Simulation summary

Compound  Space group  System  Method  Remark  Result
Ni5Ta  C2/m, No. 12  (100) face, 11.4 Å slab  HSE12s  -  work function 4.42 eV
Al4CuNi3  Im-3m, No. 229  zinc atom occupying an aluminum lattice site, substituted fraction x = 1/16  LDA  -  DOS within ~0.4 eV of EF 0.359 states/eV per atom
ScPdZn4  F-43m  neutral Zn vacancy, 24-atom cell  r2SCAN  doubtful  DOS within ~0.4 eV of EF 0.551 states/eV per atom
Sc5GeS5  C2/m, No. 12  -  r2SCAN  -  ΔEf -2.01 eV per atom
double perovskite calcium magnesium tungstate  -  (010) face, 11.1 Å slab  AM05  -  ionization potential 5.26 eV
AlIn3Pd4  R3, No. 146  neutral nitrogen at an interstitial site, supercell of 32 atoms  HSE06  doubtful  DOS within ~0.4 eV of EF 0.207 states/eV per atom
GeSbTe  Pnna  sheet, 2 layers  rVV10  -  EA 4.34 eV
GdO2  C2/m  (010) surface, 5.8 Å film  HISS  -  EA 0.98 eV
Hg4CdSSe4  Imm2, No. 44  (100) face, 8.6 Å slab  mBEEF  -  calculated minimum vertical band gap 0.927 eV
AlIr2ZrCa  I-4m2, No. 119  (100) face, 4.2 Å slab  PBEsol  doubtful  DOS within ~0.2 eV of EF 0.718 states/eV per atom
Ag2Ca3  P4/mbm, No. 127  (100) face, 12.0 Å slab  r2SCAN  -  work function 2.92 eV
In3Ga3N4As2  P3m1  neutral In vacancy (site 2 of 3), 36-atom cell  r2SCAN  -  DOS within ~0.4 eV of EF 0.111 states/eV per atom
Zn5Hg2S6Te  R3m, No. 160  neutral vacant mercury site (site 1 of 2), 42-atom cell, μi = μi(pure element)  r2SCAN+D3(BJ)  doubtful: it includes the strain energy of another functional's geometry  defect formation energy 2.03 eV
Sn5In  -  (010)-cut slab, film thickness ca. 14 Å, Miller indices {110} in the underlying tetragonal lattice, Pb substitution at the outermost Sn positions  rMGGAC  -  work function 3.59 eV
Pd2Pt7  P-31m, No. 162  (0001) face, 13.5 Å slab  r2SCAN+rVV10  -  surface formation energy 1.98 J m⁻²
Zn3Zr  P63/mmc, No. 194  -  PBEsol  -  DOS within ~0.4 eV of EF 0.392 states/eV per atom